B4C [Cm]
functional: the study of doping limits (r2SCAN+rVV10, against HSE06's band edges)
n-type doping limit below the conduction-band bottom: 2.28 eV
p-type doping limit above the valence-band top: -0.56 eV
higher doping limit: 2.28 eV

PbMgCdO4(110) [Imma]
functional: HSE06, as a correction to r2SCAN+rVV10
ionisation energy by HSE06: 6.74 eV
electron affinity by HSE06 at the most stable face: 4.67 eV

Zn2AlO2N [Cmc21], (110) surface
functional: r2SCAN meta-GGA
surface energy: 1.57 J/m2

YZrNi8B2 [P6/mmm]
functional: r2SCAN, at 300 K with vibrations
volume at 300 K with vibrations by r2SCAN: 11.95 Å³ per atom

Ca2Co3O8 [R-3m]
functional: r2SCAN meta-GGA
shear modulus: 61 GPa
Young's modulus: 160 GPa

Ta63N64Po [Fm-3m], spin polarization neglected
functional: r2SCAN meta-GGA
formation energy: -0.93 eV/atom

MgCdTe2 [P-4m2]
functional: G0W0 with spin-orbit coupling
calculated band gap: 2.62 eV

Hg4Te3Se [I-42m]
functional: r2SCAN+rVV10, harmonic
lowest optical phonon at Γ (negative if imaginary) by r2SCAN: 9 cm⁻¹
highest phonon at Γ without the LO shift by r2SCAN: 159 cm⁻¹
lowest phonon among the waves that double the cell (negative if imaginary) by r2SCAN: -4 cm⁻¹
top of the phonon spectrum by r2SCAN: 162 cm⁻¹

Sr24Hf3TcO32 [Pm-3m]
functional: HSEsol
remark: the magnetic order is undecided
magnetic moment: 0.05 μB/atom

YPd2Si2(112) [I4/mmm]
functional: r2SCAN meta-GGA
surface energy: 1.44 J/m2

Nb7W(114) [I4/mmm]
functional: r2SCAN meta-GGA
remark: on (114), nearest to Nb, at a higher saddle than the lowest, with the bond at 1.07 Å
transition-state energy for splitting H2O in r2SCAN: -0.527 eV

NaPr2NbO6 [P21/c]
functional: r2SCAN meta-GGA
remark: 4f moments left out
magnetic moment: 0.00 μB/atom

CaZn2As2(10-11) [P-3m1]
functional: r2SCAN meta-GGA
remark: on (10−11), next to As and Zn
barrier to splitting adsorbed H2 in r2SCAN: 1.22 eV
barrier to splitting gaseous H2 in r2SCAN: 1.127 eV
energy of H2's fragments side by side in r2SCAN: 0.91 eV
transition-state energy for splitting H2 in r2SCAN: 1.13 eV

BaMg2P2 [P-3m1]
functional: HSE06 hybrid DFT
complexity factor of the holes in HSE06: 1.7
hole mass in HSE06, in the lightest direction: 0.65 mₑ
hole mass in HSE06, in the heaviest direction: 0.93 mₑ
least vertical distance from the holes' band to the next, near its edge, in HSE06: 0.02 eV
assured complexity factor of the holes in HSE06: 1.7
assured density-of-states mass of the holes in HSE06: 1.04 mₑ

GaAl31Sb16P16 [C2]
functional: HSEsol
volume: 24.1 Å³/atom

Zn4BeS5 [I-4]
functional: HSE06 hybrid DFT
calculated band gap: 3.80 eV

Cu2ZnSnSe3S [P1]
functional: HSE06 hybrid DFT
calculated least direct gap: 0.91 eV
experiment: Cu2ZnSn(S0.25Se0.75)4 (alloy, kesterite, I-4): optical gap = 1.1 eV (film, solar cell absorber, S/(S+Se) ratio by EDS, external quantum efficiency)

Ta5GaSn2(111) [I4/mcm]
functional: r2SCAN meta-GGA
remark: perhaps lowered by a distortion
surface energy: 2.03 J/m2

HfGe2O6 [C2/c]
functional: HSE06 hybrid DFT
complexity factor of the electrons in HSE06: 1
electron mass in HSE06, in the lightest direction: 0.43 mₑ
electron mass in HSE06, in the heaviest direction: 0.84 mₑ
least vertical distance from the electrons' band to the next, near its edge, in HSE06: 1.59 eV
assured complexity factor of the electrons in HSE06: 1
assured density-of-states mass of the electrons in HSE06: 0.55 mₑ

CuNbTe2(10-1) [P21/m]
functional: r2SCAN meta-GGA
work function: 4.59 eV

Ca3CrN4 [Pmn21]
functional: HSE06 hybrid DFT
calculated band gap: 2.87 eV

Fe8Al [I4/mmm]
functional: r2SCAN meta-GGA
volume: 11.9 Å³/atom

Be2GeSiP4 [I-4]
functional: HSE06 hybrid DFT
calculated least direct gap: 1.91 eV
calculated band gap with spin-orbit coupling: 1.54 eV

SrCaO2 [R-3m]
functional: HSE06 hybrid DFT
magnetic moment: 0.00 μB/atom

Sr7W4O19 [C2/m], (100) surface
functional: r2SCAN meta-GGA
ionization potential: 6.20 eV

Sr2BeP2(132) [Cmc21]
functional: r2SCAN meta-GGA
surface energy: 0.74 J/m2

Cu2ZnGeTe2S2(100) [C2]
functional: r2SCAN+rVV10
ionization potential: 4.79 eV

NaTi2SbO6 [P4mm], neutral O vacancy (VO), in the oxygen-rich limit
functional: r2SCAN meta-GGA
formation energy: 5.00 eV

Fe3CoAl4 [I4/mmm]
functional: r2SCAN meta-GGA
bulk modulus: 134 GPa

YCo2B2(116) [I4/mmm], spin polarization neglected
functional: r2SCAN meta-GGA
surface energy: 2.31 J/m2

AgHg2GaS4 [I-42m]
functional: r2SCAN meta-GGA
electronic permittivity by r2SCAN: 7.91

TlCuHfSe3 [Pnma], neutral Se vacancy (VSe)
functional: r2SCAN+rVV10
change of the net moment by a vacancy: 0.00 μB